Calculated properties

Ti₂GaN(0001) (P6₃/mmc) on an AlN(112̄0) (P6₃mc) substrate, lattice match 4 by r2SCAN+rVV10 with HSE06 band edges (remark: this method failed a lab check: a barrier's change between two metals on one substrate) -> Schottky barrier Φ_n 2.15 eV, Schottky barrier Φ_p 3.49 eV
Pnma K2SO4(001) on Fd-3m Si(110) by r2SCAN+rVV10 -> separation work 0.430 J m⁻², closest atomic contact across the interface 1.81 Å, dipole potential step across the interface -3.29 eV